Calculated properties

MnAs2F12 (I-42d, No. 122)
functional: r2SCAN+U
percent a-axis strain at 1% volumetric strain: 0.35
Δc/c (%) per 1% ΔV/V: 0.29

CrMnAgS4 (Imma, No. 74)
functional: r2SCAN
computed Eg: 0.00 eV